Computed values

With optB88-vdW//rev-vdW-DF2, we obtain for FeB-type hafnium monosilicide (No. 62) a harmonic enthalpy of formation at 298 K of -0.726 eV/atom. Calculations on the gas-phase dissociation CFCl2Br⁺ (in loosely held pieces) → CFClBr + Cl⁺ with ωB97M-V//ωB97X-D3(BJ) (remark: not checked against measurements) yield a dissociation energy at 0 K of 5.87 eV.